[r²SCAN+rVV10] single Cr atom on free-standing monolayer 1H-MoTe2 with one Te of the top layer substituted by O, at the global energy minimum: minimum Cr–Te separation = 2.77 Å
[r²SCAN ΔSCF on r²SCAN+rVV10 geometries] Ir(111)-(2×2) with 0.25 ML of O in fcc sites, C atom (in CO; bonded to O, and to O of the surface) of reacted dicobalt hexacarbonyl tert-butylacetylene (split into C10H10Co2O4 (on Ir), CO (on Ir and O) and CO2 (with O from the slab, with no bond to the surface)), surface coverage 0.98 nm⁻² (remark: its lab check passed, but had no case like this; other products may be lower): BE(C 1s) relative to the Fermi edge with single-line experimental calibration = 289.01 eV
[HSE06 ΔSCF on r²SCAN+rVV10 geometries] Si(111), with one CH3 on each top Si atom, F atom (in BF2; bonded to B; one of 2 alike) of reacted BF3 (split into CH3BF2 (with CH3 from the slab, with no bond to the surface) and F (on Si)), coverage 0.87 per nm² (remark: its lab check passed, but had no case like this; other products may be lower): binding energy E_b of the fluorine 1s level with respect to the vacuum level of the surface without adsorbates (calibrated to one measured line) = 691.78 eV
[B2GP-PLYP-D3(BJ)//ωB97X-D3(BJ)] gaseous SiH2(NH2), name: amidodihydridosilicon (remark: not checked against measurements): IP_vert = 7.55 eV, adiabatic ionization energy = 6.62 eV, electron affinity (vertical) = 0.12 eV, adiabatic electron affinity (EA_a) = 0.85 eV, vertical detachment energy (VDE) of the anion = 1.60 eV
[transition-state theory on r²SCAN+rVV10] bare Mo(110) slab, reaction Et2S2 → C2H5S* + C2H5S* (Et2S2 = diethyl disulfide), 1.12 nm² slab cell, gas phase at 10 Pa (remark: this method missed its lab check on sticking probabilities; an upper limit; no saddle was found): lg of the reactive collision probability at the surface at 250 °C = 0.0
[DFT-PBEsol] wurtzite AlN with Sc on 41.7% of the cation sites, (0001) film at -1% biaxial strain, one quasi-random Al28Sc20N48 cell, single domain (remark: not checked against measurements): piezoelectric stress constant e31 = -0.80 C/m2, piezoelectric stress constant e15 = -0.27 C/m2, piezoelectric stress constant e31,f of a clamped thin film = -2.94 C/m2
[DFT-PBEsol] α-cristobalite SiO2(101) surface with 4.9 single silanol groups per nm², band of the Si-O stretch of OH bonded to Si (mixed with the motion of the slab's own bonds; 2 modes per cell) at the reacting site after the step O-MoCl4* + H2O → O-MoCl3(OH)* + HCl (earlier: MoCl5 binds at O-H and loses Cl as HCl), 1.6 nm² per periodic cell (remark: the product may have lower forms): d_avg of the bonds involved in the stretching mode = 1.641 Å
[r²SCAN-D4//ωB97X-D3(BJ)] gas-phase dissociative electron attachment e⁻ + InCl(NMe2) → InCl + NMe2⁻ (remark: not checked against measurements): thermodynamic threshold energy at 0 K = 0.13 eV
[HISS] beta-trisilicon tetranitride, antisite N on the Si sublattice, N↑ − N↓ equivalent to 1 μB at q = 0 and 0 μB at q = -1, higher-lying local minimum at q = 0 (remark: from an extrapolated curve; such barriers missed their lab check, and real ones can be far lower): classical barrier for hole capture at charge state -1 (configuration-coordinate diagram) = 0.49 eV
[r²SCAN ΔSCF on r²SCAN+rVV10 geometries] hydroxylated (0001) surface of α-Al2O3 with a bridging OH density of 15.3 nm⁻², Ga atom (bonded to C, and to O of the surface) of intact adsorbed GaMe, surface coverage 0.73 nm⁻² (remark: its lab check passed, but had no case like this; its calibration, in a metal, may not carry over): binding energy E_b of the gallium 2p3/2 level with respect to the vacuum level of the surface without adsorbates (calibrated to one measured line) = 1121.57 eV
[LAK + defect scattering theory] nickel disilicide (NiSi2) [Fm-3m], off-center Cl on the Si site (remark: not checked against measurements; the real crystal may never be dilute in its defects): residual resistivity increase per at.% of defects, dilute limit = 27.1 μΩ cm per at.%
[PBEsol on HSE06 geometries] HfO2/SiO2 on Si(001), Si dangling bond (backed by two Si and one O) (charge -1; 0.1 Å into the Si from the Si/SiO2 interface at the channel's lower face; nearest its centre are Si at 0.0 Å, O at 1.7 Å and Si at 2.4 Å) in a stack (remark: atoms' shifts narrowly missed their lab check; one small model of the interface): change in initial-state O 1s binding energy caused by the defect at one atom 4.4 Å from its centre = -0.25 eV
[r²SCAN-D4//ωB97X-D3(BJ)] gaseous SbH2(tBu), name: (tert-butyl)dihydridoantimony (remark: not checked against measurements; the ion is at best metastable): adiabatic electron affinity (EA_a) = -0.36 eV, vertical detachment energy (VDE) of the anion = 0.71 eV
[LAK on r²SCAN geometries] a-In–Ga–Zn–O with cation ratio In:Ga:Zn = 5:1:3, O atom (bonded to 1 In, 1 Ga and 2 Zn; 2.52 Å from the defect) at an O vacancy (charge 0; the missing O was bonded to 2 In, 1 Ga and 1 Zn; nearest metals In at 1.6 Å, In at 2.0 Å, Zn at 2.5 Å, Ga at 2.8 Å and Zn at 3.6 Å) (remark: such values missed their lab check; a learned potential made the glass; the sign means little, as η is near 1): nuclear quadrupole coupling constant C_Q of ¹⁷O = 2.88 MHz
[HSE06 ΔSCF on r²SCAN geometries] InGaZnO4 (amorphous), O atom (neighbours Zn at 1.86 Å (which has 3 O), In at 2.04 Å (5 O), In at 2.10 Å (5 O); 3.3 Å from the defect) at an O vacancy (charge +2; the missing O was bonded to 2 In and 1 Ga; nearest metals In at 2.3 Å, Ga at 2.9 Å, In at 3.0 Å, Ga at 3.7 Å and Ga at 3.8 Å) (remark: not checked against measurements; a learned potential made the glass; without the cell's charged background, about 0.2 eV higher per unit of positive charge): O 1s core-level binding energy shift relative to the O average in the defect-free film = -0.13 eV
[optB86b-vdW on r²SCAN geometries] copper dialuminide (CuAl2) [I4/mcm], Ru diffusion via vacancies, at an Al lattice site with a paired Al vacancy, rich limits bounded by the pure elements or by spontaneously forming vacancies, no competing compounds included (remark: the same calculation in r2SCAN missed its lab check; an upper bound; diffusion in real samples may be far faster): Cu-rich activation energy for diffusion via equilibrium vacancies = 1.89 eV, Al-rich activation energy for diffusion via equilibrium vacancies = 2.13 eV